When wurtzite MgSe in P63mc (+3.6% shear strain between [0001] and [11-20]) is calculated with GW (G₀W₀@PBE), the computed bandgap energy is 4.09 eV. When unstrained MgSe (zincblende, F-43m) is measured, the band gap is 4.0 eV.
We ran HSE on brookite titania in Pbca and found that its computed bandgap energy is 3.88 eV. In the lab, it shows a band gap of 3.0 eV (brookite).
When NbSiC2 in P3m1 (+2% biaxial strain in the (0001) plane, other dimensions held) is calculated with GGA-PBE, the computed bandgap energy is 0.00 eV.
When FeCuSi4 in R-3m is calculated with GGA-PBEsol, the computed bandgap energy is 0.00 eV.
We ran HSE06@PBE on Mg3ZnO4 in Pm-3m (uniaxial strain ∥ [111]: +2.4%, transverse dimensions constant) and found that its computed bandgap energy is 4.03 eV.
When Cu2HgSiSe4 in I-4 (biaxially strained by -0.8% in the (001) plane) is calculated with PBE+D3(BJ), the computed bandgap energy is 0.16 eV.
When ScSbSeTe2 in P21/m (-4.5% biaxial strain in the (001) plane, other dimensions held) is calculated with HSE, the computed bandgap energy is 1.06 eV.
We ran GGA-PBE on rutile-type zinc difluoride (biaxially strained by +2.4% in the (001) plane) and found that its computed bandgap energy is 3.46 eV. In experiments on unstrained ZnF2 (P42/mnm), the band gap is 7.0 eV.